Computed values

When the (011) surface of TiFeSi (Amm2) (ending in Ti over Si) is calculated with DFT (r2SCAN), the local magnetic moment of the topmost Fe atoms is 2.51 μ_B. We ran r2SCAN+rVV10 on BaAu2F12 (P1) and found that its monolayer electron affinity χ is 7.84 eV, its layer thickness d (between outermost atomic centres) is 7.98 angstrom, its interlayer spacing in the crystal is 9.33 angstrom and its closest atomic contact between neighboring layers is 2.64 angstrom.